Simulation summary

Q: What does rSCAN give for Nb substituting for W in Co2WSi3 [P-4m2] (1 in 4) (remark: doubtful: it includes the strain energy of another functional's geometry)?
A: The substitutional energy is -0.7 eV.

Q: What does r2SCAN+D3(BJ)-ATM give for sulfur replacing tellurium (STe) in CsLaTe<sub>2</sub> [No. 166] (site fraction 1/14)?
A: The substitutional energy is -0.8 eV.